Calculated properties

[HSE06] B occupying a lattice site of Si with additional H near the interface between a film of HfO2 and its Si(001) substrate, 0.0 Å into the amorphous HfO2 from interface 1, the upper (001) face of silicon against HfO2 (remark: one site in one model; the passivant doesn't stay bonded at the defect; not checked against measurements): binding energy (positive if bound) relative to a free H atom (charge 0 before and after) = 3.11 eV, binding energy (positive if bound) relative to a free H atom (charge -1 before and after) = 1.32 eV, binding energy (positive if bound) relative to a free H atom (Fermi level at the CBM of Si) = 2.39 eV
[HSE06-D3(BJ)//r2SCAN+rVV10] CoCl2(10-14) facet, reaction Co(N2H4)* + N2H4(g) → Co(N2H4)2* at a top Co atom (originally bonded to 5 Cl), surface area of 1.49 nm² per cell (remark: not checked against measurements): reaction energy of the ligand's uptake = -1.52 eV
[r2SCAN] interstitial B at the coincidence interface of C54 TiSi2(001) with N-terminated TiN(111), most stable site, one solute atom per 1.38 nm², matched at 7:19 surface cells, rotated by 4.2°, TiN strained by -3.1% and -3.6%, with a the shortest axis and c the longest (remark: an idealized interface, with no sites tried inside the TiN): shortest B-N distance from the solute = 1.48 Å, Bader charge of the B solute = 0.10 e, Voronoi volume of the B solute = 10.9 Å³
[optB86b-vdW] parallel-oriented bilayer of MgCl2 undergoing interlayer sliding from AbC AbC to AbC BcA order, site letters run upward through the stack, cations lowercase and anions uppercase (remark: not checked against measurements; this method probably binds layers somewhat too strongly): interlayer binding energy (in AbC AbC stacking) = 15.86 meV/Å², sliding barrier (out of AbC AbC stacking) = 10.37 meV per unit cell, sliding barrier per area (out of AbC AbC stacking) = 0.910 meV/Å², sliding barrier (out of AbC BcA stacking) = 9.36 meV per unit cell